Simulation summary

transition-state theory on HSE06-D3(BJ)//r2SCAN+rVV10 predicts that the ligand transfer Cl* + Zn(C2H5)2 → C2H5* + ZnCl(C2H5), which hands C2H5 to a top La atom (originally bonded to 8 Cl) on LaCl3(10-10) (1.96 nm² cell) (remark: r2SCAN+rVV10 missed its lab check on barriers; a lower path may exist; the products lie above the transition state) has a common logarithm of the reaction frequency per free site in s⁻¹ at 150 °C, gas supplied at 1 Torr of -3.3, a common logarithm of the reaction frequency per free site in s⁻¹ at 250 °C, gas supplied at 1 Torr of -2.5, a common logarithm of the reaction frequency per free site in s⁻¹ at 350 °C, gas supplied at 1 Torr of -1.9, a log10 of the first-order rate constant in s⁻¹ for reaction of the adsorbed reactant at 150 °C of -1.2, a log10 of the first-order rate constant in s⁻¹ for reaction of the adsorbed reactant at 250 °C of 1.5 and a log10 of the first-order rate constant in s⁻¹ for reaction of the adsorbed reactant at 350 °C of 3.4. transition-state theory on r2SCAN+rVV10 gives the reaction O-SnBr3* + NH3 → O-SnBr2(NH2)* + HBr (co-reactant's ligand exchange; following O-H* + SnBr4 → O-SnBr3* + HBr; the grafted Sn is bonded to one O of the surface) on hydroxylated α-cristobalite SiO2(101) (single silanols, 4.9 OH/nm²) (simulation cell of area 1.63 nm²) (remark: this method missed its lab check on barriers; the products lie above the transition state) a log10 of the number of barrier crossings per second per free site from the gas at 1 Torr and 300 °C of 0.0, a log10 of the number of barrier crossings per second per free site from the gas at 1 Torr and 400 °C of 0.2, a log10 of the first-order rate constant in s⁻¹ for barrier crossing from the adsorbed state at 100 °C of -5.0, a log10 of the first-order rate constant in s⁻¹ for barrier crossing from the adsorbed state at 200 °C of -1.3, a log10 of the first-order rate constant in s⁻¹ for barrier crossing from the adsorbed state at 300 °C of 1.1 and a log10 of the first-order rate constant in s⁻¹ for barrier crossing from the adsorbed state at 400 °C of 2.8. transition-state theory on RPBE//r2SCAN+rVV10 gives the reaction O-H* + Si2Cl6 → O-Si(SiCl3)Cl2* + HCl (first ligand exchange; SiCl3 = trichlorosilyl) on α-Al2O3(0001) bearing 5.1 terminal OH and 5.1 bridging OH per nm² (hydroxylated) (simulation cell of area 1.37 nm²) (remark: r2SCAN+rVV10 missed its lab check on barriers; a higher saddle may lie on the way) a log10 of the number of barrier crossings per second per free site from the gas at 1 Torr and 100 °C of -16.5, a log10 of the number of barrier crossings per second per free site from the gas at 1 Torr and 200 °C of -13.2, a log10 of the number of barrier crossings per second per free site from the gas at 1 Torr and 300 °C of -11.1 and a log10 of the number of barrier crossings per second per free site from the gas at 1 Torr and 400 °C of -9.5. transition-state theory on HSE06-D3(BJ)//r2SCAN+rVV10 predicts that the reaction C2H2(g) → C2H2* (addition to dangling bonds; one C atom bonds to each site) at two top atoms that face each other across a trough (bare C and bare C) on (110) surface of diamond covered with hydrogen except at the reaction site (surface supercell of 1.07 nm²) (remark: r2SCAN+rVV10 missed its lab check on barriers) has a log10 of the number of barrier crossings per second per free site from the gas at 1 Torr, 700 °C of 1.9, a log10 of the number of barrier crossings per second per free site from the gas at 1 Torr, 900 °C of 2.2, a log10 of the number of barrier crossings per second per free site from the gas at 1 Torr, 1100 °C of 2.4 and a log₁₀ of the first-order rate constant for reaction from the adsorbed state, in s⁻¹, at 700 °C of 8.9.